Calculated properties

With r2SCAN, we obtain for TiSbTe(211) surface (P4/nmm, tetragonal) (remark: perhaps lowered by a distortion) a surface formation energy of 0.18 J/m².
With r²SCAN+rVV10, we obtain for Ca2HgSn (Fm-3m, cubic) a ΔE_f of -0.75 eV per atom.
With r2SCAN, we obtain for AlSi3N (Cc, monoclinic) a magnetization M of 0.00 μ_B/atom.
Calculations on Sc18Hf4Zn41 (P1) with r2SCAN yield a density of 6.46 g/cm³, a ΔE vs. competing phases of 24 meV/atom, an E_coh of 2.87 eV per atom and an electronic density of states at the Fermi level N(E_F) of 0.53 per eV per atom.
Calculations on ZnBeSi2N4 (Pc, monoclinic) with HSEsol yield a ΔE_f of -1.18 eV per atom.
With HSE06, we obtain for Zn2NHF2 (Cc, monoclinic) a computed energy gap of 3.74 eV.
Calculations on Ni3Pd4(112) surface (C2/m, monoclinic) with r2SCAN yield a surface formation energy of 1.56 J/m².
With HSE06, we obtain for Rb2PtSnSe4 (I4/mcm) a computed minimum vertical gap between the valence and conduction bands of 2.49 eV and a computed fundamental gap including spin–orbit effects of 2.42 eV.